Calculated properties

At the r2SCAN meta-GGA level, cubic Na6O(SeO4)2 [Fm-3m, No. 225] shows a net magnetic moment of 0.00 μB/atom.

At the r2SCAN+rVV10 level, trigonal CaPb2ZnTe2O12 [P-3, No. 147] shows a net magnetic moment of 0.00 μB/atom.

According to r2SCAN meta-GGA, Ba2MgO3 [Immm] has a net magnetic moment of 0.00 μB/atom.

At the r2SCAN meta-GGA level, hexagonal KTiAs2 [P63/mmc, No. 194] shows a net magnetic moment of 0.00 μB/atom.

At the r2SCAN meta-GGA level, tetragonal LiSc3O4 [I4/mmm, No. 139] shows a net magnetic moment of 0.00 μB/atom.

According to HSE06 hybrid DFT, hexagonal ZnWN2 [P63/mmc, No. 194] has a net magnetic moment of 0.00 μB/atom.

According to GGA-PBEsol, Sc8Ag4Ga3Sn [Pm-3m] has a net magnetic moment of 0.00 μB/atom.

At the r2SCAN meta-GGA level, orthorhombic TaNbO5 [Pnma, No. 62] shows a net magnetic moment of 0.00 μB/atom.

At the r2SCAN+rVV10 level, monoclinic CsScHf3N5 [C2/m, No. 12] shows a net magnetic moment of 0.00 μB/atom.

According to r2SCAN meta-GGA, trigonal AgScZr2Te6 [P312, No. 149] has a net magnetic moment of 0.00 μB/atom.

At the r2SCAN+rVV10 level, half-Heusler TiIrSb shows a net magnetic moment of 0.00 μB/atom.

According to r2SCANh, monoclinic Zn15PdSn8O32 [C2/m, No. 12] has a net magnetic moment of 0.00 μB/atom.

According to r2SCAN meta-GGA, monoclinic Ta2Mo4C5 [P2/m, No. 10] has a net magnetic moment of 0.00 μB/atom.

According to HSE06 hybrid DFT, monoclinic ZnCoO3 [C2/c, No. 15] has a net magnetic moment of 0.00 μB/atom.

According to r2SCAN meta-GGA, NiZnSb [F-43m] has a net magnetic moment of 0.00 μB/atom.

At the r2SCAN+rVV10 level, L10 PdAg shows a net magnetic moment of 0.00 μB/atom.

At the r2SCAN meta-GGA level, tetragonal ScHf2InN [P4/mmm, No. 123] shows a net magnetic moment of 0.00 μB/atom.

At the r2SCAN meta-GGA level, trigonal Rb2Zr4O3N3 [P3m1, No. 156] shows a net magnetic moment of 0.00 μB/atom.

At the r2SCAN+rVV10 level, Bi12Te17 [C2/m] shows a net magnetic moment of 0.00 μB/atom.

According to vdW-DF-cx, trigonal strontium bromoiodide [P-3m1, No. 164] has a net magnetic moment of 0.00 μB/atom.

At the r2SCAN meta-GGA level, Ba18Bi11O44(PO4) [P1] shows a net magnetic moment of 0.00 μB/atom.

At the r2SCAN meta-GGA level, monoclinic VAl4 [P21/m, No. 11] shows a net magnetic moment of 0.00 μB/atom.

At the r2SCAN meta-GGA level, monoclinic CuZn3Zr4N8 [Cm, No. 8] (remark: the magnetic order is undecided) shows a net magnetic moment of 0.00 μB/atom.

According to HSEsol, monoclinic MgAl6Si4C9 [C2/c, No. 15] has a net magnetic moment of 0.00 μB/atom.

According to r2SCAN+rVV10, trigonal gallium monotelluride [P-3m1, No. 164] has a net magnetic moment of 0.00 μB/atom.

According to r2SCAN+rVV10, BiVWO7 [P-1] has a net magnetic moment of 0.00 μB/atom.

According to r2SCAN meta-GGA, ZrZn3Al2 [P4/mmm] has a net magnetic moment of 0.00 μB/atom.

According to r2SCAN meta-GGA, cubic LuSc3Sb4 [Pm-3m, No. 221] has a net magnetic moment of 0.00 μB/atom.

At the r2SCAN+rVV10 level, trigonal Mg7Al2W4Mo4N18H2 [P-3m1, No. 164] shows a net magnetic moment of 0.00 μB/atom.

At the r2SCAN meta-GGA level, hexagonal Mo6N7 [P63mc, No. 186] shows a net magnetic moment of 0.00 μB/atom.

According to r2SCAN meta-GGA, orthorhombic Sc3AsSe2 [Immm, No. 71] has a net magnetic moment of 0.00 μB/atom.

According to r2SCAN+rVV10, tetragonal Ta28HgTe4Se4 [I4/mmm, No. 139] has a net magnetic moment of 0.00 μB/atom.